First-principles data

RPBE//r2SCAN+rVV10 run on Si(111) with a full layer of F, one on each top Si atom, etch step (*Si)3SiF + HF(g) → (*Si)2SiF2 + *SiH (HF breaking the Si-Si back bond), 1.15 nm² cell (remark: not checked against measurements) finished: binding energy of the reactant on the surface before reaction (negative if bound) = 0.16 eV, E(product) − E(separated reactants) = 0.10 eV
HSE06-D3(BJ)//r2SCAN+rVV10 with a ωB97M-V cluster correction run on non-crystalline SiO2 with free OH at an areal density of 1.4 nm⁻², etch step (*O)2SiF2 + H2O(g) → (*O)SiF2(OH) + *OH (H2O breaking the Si-O back bond; once the site has reacted with 1 HF), at the Si that starts bonded to F at 1.58, F at 1.58, O at 1.59 and O at 1.60 Å, whose 1.60 Å bond breaks, 1.45 nm² cell (remark: not checked against measurements; one patch of a glass that a learned potential made; one site of one small amorphous model; the surface is metastable, as it has a lower form) finished: initial-state adsorption energy Ead (negative for binding) = -0.40 eV, E(product) − E(separated reactants) = -0.08 eV
rev-vdW-DF2//r2SCAN+rVV10 run on Si0.5Ge0.5(100)(2×1) with one H per dimer atom, etch step (*Si)2GeF2 + HF(g) → (*Si)GeF3 + *SiH (HF breaking the Ge-Si back bond; once the site has reacted with 1 HF), at a site where one Ge atom starts bonded to F at 1.74, F at 1.76, Si at 2.39, Si at 2.39 Å, 1.22 nm² cell (remark: not checked against measurements; one random arrangement of the alloy) finished: binding energy of the reactant on the surface before reaction (negative if bound) = -0.40 eV, E(product) − E(separated reactants) = -0.21 eV